{"formula": "RbSO₂F (rubidium fluorosulfite)", "sg": "Cm", "xc": "HSE06 hybrid DFT", "calculated energy gap [eV]": 5.06}